First-principles data

We ran r2SCAN on neutral antisite In on the Sn sublattice in SnIn$_{4}$Ag$_{3}$ (space group P3m1) (32 atoms/cell) (remark: doubtful) and found that its near-Fermi-level density of states (DOS, window half-width ≈ 0.4 eV) is 0.340 states/eV per atom.
We ran PBEsol on ScZr3Cu4 (space group P4/mmm) and found that its near-Fermi-level density of states (DOS, window half-width ≈ 0.2 eV) is 1.159 states/eV per atom, its G$_{Hill}$ is 31.68 GPa, its polycrystalline Young's modulus (Hill) is 87.37 GPa, its elastic stiffness constant C$_{11}$ is 139.2 GPa, its elastic stiffness constant C$_{12}$ is 107.6 GPa and its elastic stiffness constant C$_{13}$ is 110.6 GPa.
When Sn$_{2}$YLa (space group Pm) is calculated with MACE-MPA-0 (machine-learned potential), the G$_{Hill}$ is 28.32 GPa, the polycrystalline Young's modulus (Hill) is 72.52 GPa, the ΔE$_{mix}$ vs. Cmcm LaSn and Cmcm YSn is 21.30 meV/atom, the Poisson's ratio (Hill) is 0.280, the polycrystalline P-wave velocity is 3.802 km/s and the speed of sound (shear waves, polycrystal) is 2.100 km/s.
When Ni substituting for Al in Sr3Al2As4 (space group C2/c) (1 in 8) is calculated with HSE06, the computed HOMO-LUMO gap is 0.416 eV, the net μ$_{spin}$ per cell is 1 Bohr magnetons and the maximum atom-resolved spin moment is 1.218 Bohr magnetons.